tetragonal NiNdSi$_{3}$ [I4mm] | SevenNet-0 (machine-learned potential) | formation energy from the elements: -0.69 eV/atom
monoclinic BiScO$_{3}$ [Cc] | r2SCAN meta-GGA | formation energy from the elements: -2.55 eV/atom
V3SnN [Pm-3m] | LAK | formation energy from the elements: -0.46 eV/atom
Al4SbAsBi2 [I-4] | r2SCAN meta-GGA | formation energy from the elements: -0.21 eV/atom